Calculated properties

With PBEsol, we obtain for Au3InSnBi (R3) (+1.8% shear strain between [11-20] and [1-100]) (remark: without LO-TO splitting) a top zone-centre optical mode of 153 cm⁻¹. Calculations on Cs4Rb2OTe2 (C2/m) with PBEsol yield a mean atomic volume of 39.2 Å³ per atom. With GAM, we obtain for ScGa2AlN4 (I-4) an electron effective mass of 0.47 m0. Calculations on RuTi4 (I4/m) (in the unit cell of Zr4Ru) with PBEsol yield a D(E) averaged from about 0.2 eV below to about 0.2 eV above EF of 1.685 states/eV per atom. Calculations on As4Te4SeS (P2/m) with r2SCAN+rVV10 yield an orientationally averaged effective hole mass (harmonic average) of 0.292 m0. Calculations on FeB2 (P6/mmm) (on the lattice of MoB2) with HSE06 yield a D(E) averaged from about 0.2 eV below to about 0.2 eV above EF of 0.201 states/eV per atom, a spin polarization near the Fermi level of -52.69 % and a max. atomic spin moment ms of 3.497 μB. With r2SCAN+D3(BJ), we obtain for SnCGeSi5 (Pmm2) (+2.25% shear deformation between [001] and [010]) a D(E) averaged from about 0.2 eV below to about 0.2 eV above EF of 0.060 states/eV per atom. Calculations on ZnHgTe2 (Pmn21) (at 1 GPa) with r²SCAN yield a mean atomic volume of 31.1 Å³ per atom.